Simulation summary

Crystal	System	Functional	Remark	Segregation energy from the film's middle (negative if favorable) [eV per Sn]
unsupported 6-cation-layer (100) slab cleaved from ferroelectric o-ZrO2 (Pca21)	polar axis c, 1×2 cell, bare, doped with 1 Sn for Zr per 51 Å² cell, dopants in the second cation layer	r2SCAN on r2SCAN+rVV10 geometries	the same calculation in r2SCAN+rVV10 missed its lab check; the doped film is only metastable with the dopants in the middle	-0.060